DFT results

HSE06 on r2SCAN geometries predicts that an O atom (bonded to 1 Ga and 2 Zn; 2.51 Å from the defect) at an O vacancy (charge +2; the missing O was bonded to 1 In and 3 Zn; nearest metals Zn at 2.2 Å, In at 2.4 Å, Zn at 2.8 Å, Ga at 3.0 Å and Zn at 3.0 Å) in non-crystalline In–Ga–Zn oxide with [In]:[Ga]:[Zn] = 1:3:6 (remark: such values missed their lab check; a learned potential made the glass) has a NQCC C_Q for ¹⁷O of 3.63 MHz.

r2SCAN meta-GGA predicts that an O atom (bonded to 1 In, 1 Ga and 2 Zn; to 1 In, 1 Ga and 1 Zn without the defect; 2.92 Å from the defect) at an O vacancy (charge 0; the missing O was bonded to 1 In, 1 Ga and 2 Zn; nearest metals Ga at 1.5 Å, Zn at 1.8 Å, In at 2.3 Å, Zn at 2.6 Å and Ga at 3.4 Å) in amorphous InGaZnO4 (cooled at 270 K/ps) (remark: such values missed their lab check; a learned potential made the glass; the structure isn't a minimum in HSE06; includes a lasting rearrangement of the glass) has a NQCC C_Q for ¹⁷O of -1.86 MHz and an EFG asymmetry parameter η of 0.84.

LAK on r2SCAN geometries gives an O atom (bonded to 4 In; 3.49 Å from the defect) at an O vacancy (charge 0; the missing O was bonded to 3 In; nearest metals In at 1.5 Å, In at 1.9 Å, In at 2.6 Å, In at 3.0 Å and In at 3.5 Å) in amorphous In-Ga-Zn oxide (In:Ga:Zn = 10:1:1) (remark: such values missed their lab check; a learned potential made the glass) a NQCC C_Q for ¹⁷O of 2.22 MHz.

HSE06 on r2SCAN geometries gives an O atom (bonded to 2 In and 1 Ga; 2.82 Å from the defect) at an O vacancy (charge 0; the missing O was bonded to 3 In; nearest metals In at 1.6 Å, In at 2.0 Å, In at 2.2 Å, Ga at 3.0 Å and Zn at 3.2 Å) in non-crystalline In–Ga–Zn oxide with [In]:[Ga]:[Zn] = 4:2:3 (remark: such values missed their lab check; a learned potential made the glass) a NQCC C_Q for ¹⁷O of 6.04 MHz.

r2SCAN meta-GGA predicts that an O atom (bonded to 1 In, 1 Ga and 1 Zn; 2.51 Å from the defect) at an O vacancy holding two H (charge 0; as two H on metals; the missing O was bonded to 2 In and 1 Ga; nearest metals In at 1.8 Å, Ga at 1.8 Å, In at 2.3 Å, Ga at 3.1 Å and Ga at 3.2 Å) in non-crystalline In–Ga–Zn oxide with [In]:[Ga]:[Zn] = 1:3:2 (remark: such values missed their lab check; a learned potential made the glass) has a NQCC C_Q for ¹⁷O of 4.67 MHz and an EFG asymmetry parameter η of 0.67.

HSE06 on r2SCAN geometries gives an O atom (bonded to 3 Ga; to 3 Ga and 1 Zn without the defect; 3.78 Å from the defect) at interstitial H (charge -1; as a hydroxyl; nearest metals Ga at 2.3 Å, Zn at 2.8 Å, Ga at 3.0 Å, Ga at 3.1 Å and Ga at 3.1 Å) in amorphous Ga-Zn mixed oxide with a molar Ga-to-Zn ratio of 5:1 (remark: such values missed their lab check; a learned potential made the glass; metals trap two of the electrons, and in HSE06 such forms are almost never as stable as charge +1) a NQCC C_Q for ¹⁷O of 5.12 MHz.

HSE06 on r2SCAN geometries gives an O atom (bonded to 3 In; 3.25 Å from the defect) at an O vacancy holding one H (charge -1; as H on metal; the missing O was bonded to 1 In and 2 Ga; nearest metals Zn at 1.7 Å, In at 1.8 Å, In at 2.3 Å, In at 2.4 Å and Ga at 3.5 Å) in non-crystalline In–Ga–Zn oxide with [In]:[Ga]:[Zn] = 4:1:1 (remark: such values missed their lab check; a learned potential made the glass; metals trap two of the electrons, and in HSE06 such forms are almost never as stable as charge +1) a NQCC C_Q for ¹⁷O of 5.49 MHz.

r2SCAN with semicore states predicts that an O atom (bonded to 2 In and 1 Ga at 1.86 to 2.17 Å) in amorphous In-Ga-Zn oxide (In:Ga:Zn = 1:2:1) (defect-free, quenched sample 3) (remark: such values missed their lab check; a learned potential made the glass) has a NQCC C_Q for ¹⁷O of 3.76 MHz.

r2SCAN meta-GGA predicts that an O atom (bonded to 1 In, 1 Ga and 1 Zn; 2.82 Å from the defect) at an O vacancy holding two H (charge 0; as two H on metals; the missing O was bonded to 2 In and 2 Zn; nearest metals Zn at 1.8 Å, In at 2.2 Å, In at 2.4 Å, Zn at 3.0 Å and Ga at 3.4 Å) in non-crystalline In–Ga–Zn oxide with [In]:[Ga]:[Zn] = 1:1:2 (remark: such values missed their lab check; a learned potential made the glass) has a NQCC C_Q for ¹⁷O of 3.01 MHz and an EFG asymmetry parameter η of 0.34.

LAK on r2SCAN geometries predicts that an O atom (bonded to 4 In; 3.50 Å from the defect) at interstitial H (charge +1; as a hydroxyl; nearest metals In at 2.5 Å, Ga at 2.6 Å, In at 2.7 Å, In at 2.7 Å and In at 2.8 Å) in amorphous In-Ga-Zn oxide (In:Ga:Zn = 3:1:1) (remark: such values missed their lab check; a learned potential made the glass) has a NQCC C_Q for ¹⁷O of 2.29 MHz.

LAK on r2SCAN geometries predicts that an O atom (bonded to 1 In and 3 Zn at 1.91 to 2.21 Å) in amorphous In-Zn mixed oxide with a molar In-to-Zn ratio of 1:1 (defect-free, quenched sample 4) (remark: such values missed their lab check; a learned potential made the glass) has a NQCC C_Q for ¹⁷O of 2.18 MHz.

LAK on r2SCAN geometries predicts that an O atom (bonded to 3 In and 1 Ga at 2.02 to 2.27 Å) in non-crystalline In–Ga–Zn oxide with [In]:[Ga]:[Zn] = 2:1:1 (defect-free, quenched sample 2) (remark: such values missed their lab check; a learned potential made the glass) has a NQCC C_Q for ¹⁷O of -3.53 MHz.

LAK on r2SCAN geometries predicts that an O atom (bonded to 2 Ga and 1 Zn at 1.85 to 1.95 Å) (the lower in coupling of 2 such) in amorphous Ga-Zn mixed oxide with a molar Ga-to-Zn ratio of 1:1 (defect-free, quenched sample 1) (remark: such values missed their lab check; a learned potential made the glass) has a NQCC C_Q for ¹⁷O of -2.92 MHz.

HSE06 on r2SCAN geometries gives an O atom (bonded to 3 Ga at 1.85 to 1.91 Å) in amorphous Ga2O3 (a-Ga2O3) (defect-free, quenched sample 3) (remark: such values missed their lab check; a learned potential made the glass) a NQCC C_Q for ¹⁷O of 5.89 MHz.

LAK on r2SCAN geometries gives an O atom (bonded to 3 Ga; 3.47 Å from the defect) at an O vacancy holding one H (charge +1; as H on metal; the missing O was bonded to 3 Ga; nearest metals Ga at 2.0 Å, Ga at 2.2 Å, Ga at 2.7 Å, Ga at 3.0 Å and Ga at 3.3 Å) in amorphous In-Ga mixed oxide with a molar In-to-Ga ratio of 1:5 (remark: such values missed their lab check; a learned potential made the glass; includes a lasting rearrangement of the glass) a NQCC C_Q for ¹⁷O of 4.89 MHz.

HSE06 on r2SCAN geometries predicts that an O atom (bonded to 2 In and 1 Ga at 1.86 to 2.14 Å) in amorphous In-Ga mixed oxide with a molar In-to-Ga ratio of 1:1 (defect-free, quenched sample 1) (remark: such values missed their lab check; a learned potential made the glass) has a NQCC C_Q for ¹⁷O of 4.96 MHz.

LAK on r2SCAN geometries gives an O atom (bonded to 3 In and 1 Ga; to 2 In and 1 Ga without the defect; 2.70 Å from the defect) at an O vacancy (charge +2; the missing O was bonded to 4 In and 1 Ga; nearest metals Ga at 2.2 Å, In at 2.2 Å, In at 2.4 Å, In at 2.5 Å and In at 2.6 Å) in amorphous In-Ga mixed oxide with a molar In-to-Ga ratio of 3:1 (remark: such values missed their lab check; a learned potential made the glass; includes a lasting rearrangement of the glass) a NQCC C_Q for ¹⁷O of 2.55 MHz.

LAK on r2SCAN geometries gives an O atom (bonded to 2 In and 3 Zn; 2.65 Å from the defect) at interstitial H (charge +1; as a hydroxyl; nearest metals Zn at 2.5 Å, In at 2.6 Å, Zn at 2.6 Å, Zn at 2.6 Å and Zn at 2.6 Å) in amorphous In-Zn mixed oxide with a molar In-to-Zn ratio of 1:3 (remark: such values missed their lab check; a learned potential made the glass) a NQCC C_Q for ¹⁷O of -1.95 MHz.

LAK on r2SCAN geometries predicts that an O atom (bonded to 2 In and 1 Zn; 3.83 Å from the defect) at interstitial H (charge +1; as a hydroxyl; nearest metals Ga at 2.4 Å, Zn at 2.5 Å, Ga at 3.1 Å, In at 3.2 Å and Zn at 3.7 Å) in amorphous In-Ga-Zn oxide (In:Ga:Zn = 3:2:1) (remark: such values missed their lab check; a learned potential made the glass) has a NQCC C_Q for ¹⁷O of 5.67 MHz.